Calculated properties

At the r²SCAN level, CsNaCdTe2 in I-4m2, tetragonal shows a ΔHf of -1.02 eV atom⁻¹. At the r2SCAN+rVV10 level, Ba7O4I6 in C2/m, monoclinic shows a volume per atom of 35.7 Å^3/atom. According to r2SCAN+rVV10, Cs4Cr6S7 in P-6m2 has a largest atomic magnetic moment of 3.05 Bohr magnetons, a magnetization of 0.00 T and an energy change from FM to the most stable non-FM ordering of -355 meV per magnetic atom. At the HSEsol level, vacancy-ordered double perovskite Cs2TeBr6 shows a theoretical min. direct gap of 2.86 eV and a density of 4.48 g/cc.